First-principles data

GaN (gallium mononitride) (space group P63/mmc), at 2 GPa | HSE06@PBE | calculated smallest direct gap 2.853 eV; vs experimental value: GaN (P63mc) at ambient pressure: band gap = 3.3 eV (0 K, direct)
InGaSe2, sheet, on the lattice of InGaS2 | LDA (VWN) | calculated smallest direct gap 1.595 eV